Calculated properties

DFT-LDA run on Mn3NZn (Pm-3m, no. 221), -3% biaxial strain in the (001) plane finished: D(E) averaged from about 0.2 eV below to about 0.2 eV above EF = 1.016 states/eV per atom, spin polarization near the Fermi level = 0.88 %, largest local magnetic moment (spin contribution) = 1.064 μ_B; vs experimental value: unstrained Mn3NZn (cubic, Pm-3m): ordered moment = 0.617 μB (for Mn, 4.2 K, Mn I site)
PBE+D3 run on AsGePZn (P3m1, no. 156) finished: D(E) averaged from about 0.2 eV below to about 0.2 eV above EF = 0.099 states/eV per atom
r2SCAN meta-GGA run on As2InTl (P4/mmm, no. 123) finished: D(E) averaged from about 0.2 eV below to about 0.2 eV above EF = 0.367 states/eV per atom, Fermi velocity averaged over the Fermi surface = 8.099 10⁵ m/s
DFT-LDA run on AgAl4Pd (R-3m, no. 166), at 7.5 GPa finished: D(E) averaged from about 0.2 eV below to about 0.2 eV above EF = 0.333 states/eV per atom
PBE+D2 run on BNi6Si2 (P-62m, no. 189), -0.5% biaxial strain in the (0001) plane finished: D(E) averaged from about 0.2 eV below to about 0.2 eV above EF = 0.449 states/eV per atom
DFT (PBEsol) run on Au5Ca (P6/mmm, no. 191) (remark: doubtful) finished: D(E) averaged from about 0.2 eV below to about 0.2 eV above EF = 0.312 states/eV per atom
LDA (VWN) run on AuSbS2 (P4mm) (remark: doubtful) finished: D(E) averaged from about 0.2 eV below to about 0.2 eV above EF = 0.257 states/eV per atom
optB88-vdW run on CoGe2Mn2Rh (P-6m2, no. 187) finished: D(E) averaged from about 0.2 eV below to about 0.2 eV above EF = 0.700 states/eV per atom, spin polarization near the Fermi level = -11.09 %, largest local magnetic moment (spin contribution) = 2.723 μ_B
TPSS run on selenium(IV) oxide (P42/mnm, no. 136) (remark: doubtful) finished: D(E) averaged from about 0.2 eV below to about 0.2 eV above EF = 0.031 states/eV per atom
DFT (PBE) run on C2SiTa (P3m1, no. 156) finished: D(E) averaged from about 0.2 eV below to about 0.2 eV above EF = 0.491 states/eV per atom, Fermi velocity averaged over the Fermi surface = 3.250 10⁵ m/s
DFT (PBEsol) run on AuBi2NiSn6 (C2, no. 5) finished: D(E) averaged from about 0.2 eV below to about 0.2 eV above EF = 0.468 states/eV per atom
WC run on HfZrW4 (F-43m) finished: D(E) averaged from about 0.2 eV below to about 0.2 eV above EF = 0.438 states/eV per atom